First-principles data

With rev-vdW-DF2, we obtain for Hacac* on Mo(111) (Hacac: acetylacetone (enol)) a shortest C–Mo bond length between adsorbate and surface of 2.15 Å, a shortest O–Mo bond length between adsorbate and surface of 2.02 Å, a longest C-C bond length in the adsorbate of 1.52 Å and a longest carbon-oxygen bond length in the adsorbate of 1.48 Å.